Computed values

formula & space group & case & method & result \\
\hline
orthorhombic BaLa2NiO5 & Immm & (010) face, terminated by 2 O over BaLa2NiO & r2SCAN+U & local moment on the nickel atoms nearest the surface 1.56 μ_B \\
tetragonal CrMoO4F & P4/nmm & (101) face, terminated by a half layer of O over a half layer of F, a half layer of O and Mo & r2SCAN+U & local moment on the chromium atoms nearest the surface 2.27 μ_B \\
monoclinic Mn2Fe & C2/c & (20-1) face, terminated by Mn over Fe, Mn and Mn & r²SCAN & local moment on the manganese atoms nearest the surface 4.04 μ_B; local moment on the iron atoms nearest the surface 2.73 μ_B \\
monoclinic CsTi2Cl7 & P21/m & (001) face, terminated by CsCl3 over Ti2Cl & r2SCAN+U+rVV10 & local moment on the titanium atoms nearest the surface 0.79 μ_B \\
monoclinic Sr2Ag(AsO4)2 & C2/m & (310) face, terminated by 2 O over O & r²SCAN & local moment on the silver atoms nearest the surface 0.31 μ_B \\
hexagonal PuGa2 & P6/mmm & (10-10) face, terminated by Ga over Pu & r²SCAN & local moment on the plutonium atoms nearest the surface 5.23 μ_B \\
orthorhombic NiUSe3 & Pnma & (101) face, terminated by 2 Se over U & r²SCAN & local moment on the uranium atoms nearest the surface 2.09 μ_B \\
hexagonal GdNiP & P63/mmc & (0001) face, terminated by a half layer of Gd over NiP, pattern: 1 of 2 that end so & r²SCAN & local moment on the gadolinium atoms nearest the surface 7.11 μ_B \\
SrLa2RhO6 & P21/c & (10-1) surface, ending in O over O, O and La & r²SCAN & local moment on the rhodium atoms nearest the surface 0.52 μ_B \\
hexagonal Y2In & P63/mmc & (11-20) face, terminated by Y2In over Y2In & r²SCAN & local moment on the yttrium atoms nearest the surface 0.23 μ_B \\
ZnFeIrO6 & P-31c & (10-10) surface, ending in FeO2 (out of FeIrO4) over IrO2 (out of FeIrO4) and Zn2O4 & r²SCAN & local moment on the iron atoms nearest the surface 2.76 μ_B; local moment on the iridium atoms nearest the surface 0.84 μ_B \\
monoclinic ferric titanate (Fe2TiO5) & C2/c & (100) face, terminated by O over Fe, O and TiO & r2SCAN+U & local moment on the iron atoms nearest the surface 3.75 μ_B \\